Calculated properties

DD-r2SCANH predicts that orthorhombic O5Ta2 [Pmmn, no. 59] (-1.6% biaxial strain parallel to (100)) has a calculated energy band gap of 4.29 eV. As measured, unstrained O5Ta2 (phase not stated) has a band gap of 3.9 eV.
DFT-r2SCAN predicts that tetragonal CsIO4 [I41/amd, no. 141] (remark: doubtful: two programs disagree under PBEsol) has a calculated energy band gap of 3.26 eV.